First-principles data

crystal; system; method; change in the cell's outward dipole (after the step, with any gaseous product gone, from the surface before the step) [e Å]
hydroxylated α-quartz SiO₂(101̄0) with 7.6 vicinal silanols nm⁻²; etch step (*O)3Si(OH) + HF(g) + HF(g) → (*O)2SiF(OH) + *OH + HF(g) (HF breaking the Si-O back bond, with a second HF as the proton's relay), simulation box with 1.31 nm² in-plane area; r2SCAN+rVV10; 0.08